DFT results

Co2 Ge1 P1 Sr1 (space group #8) / MACE-MPA-0 (machine-learned potential) / incompressibility: 68 GPa
scandium disilicide (space group #63), shear strain of +4.5% between the [010] and [100] directions / HSEsol / calculated bandgap energy: 0.00 eV